Calculated properties

monoclinic Al₅GaP₃As₃ (space group Cm, no. 8) by PBEsol+D3 (remark: doubtful: it includes the strain energy of another functional's geometry) → enthalpy of mixing ΔH_mix from the R3m end members Al₂PAs and Ga₂PAs 4.649 meV atom⁻¹